1. PbHg2Te3 (No. 164): revTPSS DOS near EF (about ±0.2 eV) 0.339 states/eV per atom
2. Al2SSeTe (No. 8), on the lattice of Ga2SSeTe: DD-RSH-CAM calculated band gap 2.47 eV
3. InAl3As2Sb2 (P3m1): PBEsol ΔEf -0.18 eV/atom
4. Ca9Te2SeC9 (No. 189): SevenNet-l3i5 (machine-learned potential) ΔEf -0.60 eV/atom